Q: What does DFT (r2SCAN) give for orthorhombic VW3 intermetallic (Immm, no. 71) (remark: doubtful: the average over energy may be far from the value at the Fermi level itself, and can even change the other way)?
A: The near-Fermi-level density of states (DOS, window half-width ≈ 0.4 eV) is 0.433 states/eV per atom.